[LDA] U2PtC2 (I4/mmm, no. 139), (110) face, 7.4 Å film: surface energy γ = 1.79 J m-2
[HSE06] In3Ga2As2Sb3 (Imm2, no. 44), V_Ga (q = 0) (site 1 of 2), 30-atom cell, from the pure elements (remark: doubtful: it includes the strain energy of another functional's geometry): E_form = 3.37 eV